r²SCAN-D4//ωB97X-D3(BJ) predicts that the product complex of the gas-phase silylation Ni(acac)2 + SiH4 → Ni(SiH3)(acac) + Hacac (triplet; Hacac: acetylacetone (enol), acac: acetylacetonate) (remark: not checked against measurements; a ground state's spin is unsure) has an enthalpy at 298 K relative to the separated reactants of 74.0 kJ/mol. r²SCAN-D4//ωB97X-D3(BJ) gives the Zr(C2H5)Cl3···Zn(C2H5)Cl product complex formed by gas-phase ligand exchange between ZrCl4 and Zn(C2H5)2 (spin multiplicity 1) (remark: not checked against measurements) an enthalpy at 298 K relative to the separated reactants of -51.4 kJ/mol. PW6B95-D3(BJ)//ωB97X-D3(BJ) predicts that the GeHCl3···AlH2Cl product complex formed by gas-phase ligand exchange between GeCl4 and AlH3 (spin multiplicity 1) (remark: not checked against measurements) has an enthalpy at 298 K relative to the separated reactants of -141.4 kJ/mol. r²SCAN-D4//ωB97X-D3(BJ) predicts that the product complex of the gas-phase ligand exchange WOCl4 + Al(N(CH3)2)3 → WO(N(CH3)2)Cl3 + Al(N(CH3)2)2Cl (spin multiplicity 1) (remark: not checked against measurements) has an enthalpy at 298 K relative to the separated reactants of -171.1 kJ/mol. PW6B95-D3(BJ)//ωB97X-D3(BJ) predicts that the reactant complex of the gas-phase abstraction Ir(EtCp)(cod) + H → Ir(cyclo[CH2CH2CHCHCH2CHCHCH])(EtCp) + H2 (doublet; cod: 1,5-cyclooctadiene) (remark: not checked against measurements) has an enthalpy at 298 K relative to the separated reactants of -0.7 kJ/mol. r²SCAN-D4//ωB97X-D3(BJ) gives the prereactive complex for MoO2Br2(g) + Si(NH2)(OSiH3)3(g) → MoO(NHSi(OSiH3)3)(OH)Br2(g) (singlet; second reactant: a molecular model of an amino group on oxide; surface modeled: silicon oxynitride) (remark: not checked against measurements) an enthalpy at 298 K relative to the separated reactants of -64.5 kJ/mol. ωB97M-V//ωB97X-D3(BJ) predicts that the reactant complex of the gas-phase oxygen transfer MoO3 + CO → MoO2 + CO2 (singlet) (remark: not checked against measurements) has an enthalpy at 298 K relative to the separated reactants of -122.4 kJ/mol. PW6B95-D3(BJ)//ωB97X-D3(BJ) gives the product complex of the gas-phase ligand exchange Cu(iPr-amd) + AlH3 → CuH + AlH2(iPr-amd) (singlet; iPr-amd: N,N'-diisopropylacetamidinate) (remark: not checked against measurements) an enthalpy at 298 K relative to the separated reactants of -276.1 kJ/mol.